First-principles data

[DFT-r2SCAN] orthorhombic TiSi2 (No. 63), boron trapped by the silicon vacancy, the lowest of the inequivalent Si sites, B next to 2 Si and 6 Ti: shortest boron-silicon distance = 2.07 Å, shortest boron-titanium distance = 2.58 Å, B offset from the closest perfect-lattice Si position (a vacancy) = 0.31 Å
[DFT-PBEsol] rock-salt MgO supercell with 1 of its 16 Mg atoms replaced by Zn, stress-free, space group Im-3m, pseudocubic axes a ≤ b ≤ c, single domain at 0 K and fixed strain (remark: the same calculation in r2SCAN+rVV10 missed its lab check; r2SCAN+rVV10 misses the rise in permittivity seen in real (Be,Mg)O films): average static dielectric constant = 10.7, static κ along the a axis = 10.7, static relative permittivity along the b axis = 10.7, c-axis static κ = 10.7
[r²SCAN molecular dynamics] O-modified TiN(100) (N → 2 O, 8.4 per nm²), initially bare, recoil ejection of TiO from the surface, kick along the outward normal to the group TiO as a whole with ligands that it shared with its neighbours, which has 1 Ti-N, 3 Ti-O and 2 O-Ti bonds to the surface and whose Ti lies 2.55 Å below the highest atom, 0.71 nm² cell at 0 K, one trajectory after a recoil of 12.57 eV: net rise of the TiO over the first 8.77 fs = 0.53 Å, net rise of the TiO over the first 18.26 fs = 1.05 Å, net rise of the TiO over the first 28.79 fs = 1.57 Å, net rise of the TiO over the first 41.56 fs = 2.08 Å, net rise of the TiO over the first 54.63 fs = 2.51 Å, net rise of the TiO over the first 74.28 fs = 3.02 Å
[r²SCAN + transition-state theory with a kT/h prefactor] O vacancy close to the interface of a HfO2/SiO2 gate stack on Si0.5Ge0.5(001) biaxially strained to match Si, 0.3 Å into the Si0.5Ge0.5 from interface 1, the upper (001) face of Si0.5Ge0.5 against SiO2, total charge +1, reaction: Si-H-Si → Si-Si + H on a nearby anion (remark: one path at one site in one model; the products have a lower arrangement; not checked against measurements): decadic logarithm of the ZPVE-corrected rate constant of the reverse reaction in s⁻¹ at 125 °C = -1.7, decadic logarithm of the ZPVE-corrected rate constant of the reverse reaction in s⁻¹ at 400 °C = 4.5
[r²SCAN-D4//ωB97X-D3(BJ)] the gas-phase abstraction Mo(PhEt)2 + CH3 → Mo(cyclo[C(CH2CH2)CHCHCHCHCH])(PhEt) + CH4, PhEt: ethylbenzene (remark: the same calculation in ωB97M-V missed its lab check on transition metals' reaction enthalpies): reaction enthalpy ΔH_r (298 K) = -16.9 kJ mol⁻¹
[harmonic transition-state theory on r²SCAN+rVV10//rev-vdW-DF2] WF6(a) + AlH3(a) → WF5(a) + AlH3F(a) on a W(110) surface (remark: the same calculation in rev-vdW-DF2 missed its lab check on barriers; an adsorbed state has a lower form, perhaps behind a barrier; the path may rise further; only an estimate, as no saddle converged): lg(k_f/s⁻¹) at 200 °C, site-normalised, unit coverages = 9.2, lg(k_f/s⁻¹) at 300 °C, site-normalised, unit coverages = 9.6, lg(k_f/s⁻¹) at 400 °C, site-normalised, unit coverages = 10.0
[ωB97M-V/SMD//B3LYP-D4] reaction of ZrF3-NH2 (a model cluster for the oxidized zirconium nitride surface) with H2O2 in water that breaks the Zr–N bond without O–O cleavage, 3 further explicit waters, etchant at 1 mol/L, a path on which the metal first binds the new group (remark: this method missed its lab check; includes the metal's uptake of water; the metal may hold too few waters): electronic energy of the reactant complex relative to the isolated reactants = -206.4 kJ mol⁻¹, ΔE‡_el (separated reactants → TS1, Zr-O bond formation) = -189.5 kJ mol⁻¹, electronic energy of the 1st intermediate (target bond intact, non-water ligand added to the metal) minus the sum of the electronic energies of the isolated reactants = -192.1 kJ mol⁻¹, electronic energy of the transition state involving 3 hydrogen transfers (TS2) referenced to the infinitely separated reactants = -162.2 kJ mol⁻¹, electronic energy of the second intermediate (bond intact, new non-water ligand on the metal) relative to separated reactants = -223.9 kJ mol⁻¹, TS3 electronic energy (Zr-N bond breaks, vs. free reactants) = -181.0 kJ mol⁻¹
[rev-vdW-DF2] solid Re(C8H7)(CO)3 (C8H7 has SMILES C1=Cc2ccc[c-]2C1), molecular crystal, space group P-1, 2 formula units per primitive cell (remark: this method missed its lab check on differences between like compounds): Δ_subE_ZPE = -3.3 kJ mol⁻¹
[rev-vdW-DF2] single Ti atom adsorbed on clean GaAs(110) (remark: the same calculation in r2SCAN+rVV10 missed its lab check on barriers; the search for paths was incomplete; the adatom is metastable, as it's lower once it enters or rearranges the surface; it may sink or react before it hops; a saddle lies slightly off the traced path; it lies within the top layers, so is no ordinary adatom; relaxed in another spin state, of nearly the same energy; assumes that the spin changes freely along the path; functionals disagree on its spin): adatom migration barrier for hopping in the second most favourable direction = 1.187 eV
[HSE06-D3(BJ)//r²SCAN+rVV10] (101)-oriented alpha-cristobalite SiO2 with a silanol number of 4.9 OH/nm2 (all single silanols), reaction O-Zr(NEtMe)3* → O-Zr(NEtMe)(NMeCHMe)* + HNEtMe (hydrogen transfer between ligands; following O-H* + Zr(NEtMe)4 → O-Zr(NEtMe)3* + HNEtMe; the grafted Zr is bonded to one O and one OH of the surface), 1.63 nm² cell (remark: not checked against measurements; other bonds change too): back-reaction barrier from the surface-bound products = 0.87 eV, overall activation energy (maximum energy increase from any state to any later state, including desorption) = 1.67 eV
[RPBE//rev-vdW-DF2] Zr(CH3CH(CH2)CH3)F3 adsorbed on Al-terminated D023-ZrAl3(110) (remark: the same calculation in rev-vdW-DF2 missed its lab check): formation energy referenced to solid Zr and gas-phase CH4, HF and H2 = -2.52 eV
[DFT-HSE06] V_N near the SiO2/Si3N4 interface, 1.1 Å into the amorphous SiO2 from interface 1, at a site bonded to 3 Si (remark: one site in one model; the defect moves or rebonds away from this site; its rebonding leaves an atom further out short of a bond; not converged with the cell's size; this method missed its lab check): energy of the vertical 0 → +1 charge transition level measured from the valence band edge of amorphous Si3N4 = 0.46 eV, reorganisation energy released in charge state +1 after vertical charge transition from 0 = 1.53 eV, 1D configuration coordinate offset ΔQ, charge states +1/0 = 3.1 amu^½ Å
[DFT (LDA)] (Al, W)-codoped t-HfO2 (P42/nmc) with dopants on 6.25% and 3.12% of cation sites, respectively, stress-free, one quasi-random Hf29Al2WO64 cell (remark: the same calculation in r2SCAN+rVV10 missed its lab check; the tetragonal cell is distorted, and is tetragonal only on average): mean static k value at fixed strain = 29.3, smallest principal component of the clamped static dielectric tensor = 17.6, intermediate principal low-frequency dielectric constant at constant strain, ionic plus electronic = 32.5, maximum principal static dielectric constant, strain-clamped = 37.9
[G0W0@ωB97X-D3(BJ)//ωB97X-D3(BJ)] gaseous IrCl3Br, name: bromotrichloroiridium (remark: not checked against measurements; a ground state's spin is unsure): binding energy of occupied level 1, counted from the highest, with levels of like energy grouped = 10.4 eV, binding energy of occupied level 2, counted from the highest, with levels of like energy grouped = 10.5 eV, binding energy of occupied level 3, counted from the highest, with levels of like energy grouped = 10.5 eV, binding energy of occupied level 4, counted from the highest, with levels of like energy grouped = 10.7 eV, binding energy of occupied level 5, counted from the highest, with levels of like energy grouped = 10.9 eV, binding energy of occupied level 6, counted from the highest, with levels of like energy grouped = 11.2 eV
[BEEF-vdW on rev-vdW-DF2 geometries] adsorbate-free θ-phase TaN(0001) with Ta as the top layer, ordered monolayer of the phosphonic acid C4H11O3P (R-PO(OH)2 → RPO3H* + ½ H2, R = butyl), 4.48 molecules per nm², 1 per cell (remark: this kind of calculation missed its lab check; such changes were mostly too negative; its size may be too small, as electrons may leak into the layer): work function shift ΔΦ on coating = -3.39 eV
[r²SCAN + T-matrix and Boltzmann transport] wurtzite ZnO (No. 186), Co-on-Zn substitution, neutral, 3 unpaired electrons, 1e20 defects/cm³ (remark: this method missed its lab check; leaves out scattering by the defect's spin or reorientation; the change in the bonds probably reaches beyond the atoms calculated; the longest shear waves are probably too slow): mean phonon relaxation rate due to defect scattering at 0.5 THz = 0.0015 ns⁻¹, mean phonon relaxation rate due to defect scattering at 1 THz = 0.019 ns⁻¹